HSE06 gives Mg4Zn11CdSe16 (space group I-4m2) a lattice constant a of 8.187 Å and a lattice constant c of 23.19 Å. r²SCAN predicts that Sn_Si^× (site 2 of 4) in SnSiGe2 (space group Cm) (32-atom cell, from the pure elements) has a formation energy of 0.10 eV.